At the the bands' velocities (r²SCAN, with PBEsol's spin-orbit correction) level, Sc2HfB4O [R-3m] (spin-orbit: if heavy) shows a plasma frequency ω_p (r²SCAN, with any spin-orbit correction) of 3.70 eV. At the DFT-HSE06 level, MoGeAs [Pnma] shows a calculated density of 8.53 g/cm^3 and a ΔE vs. competing phases of 195 meV/atom.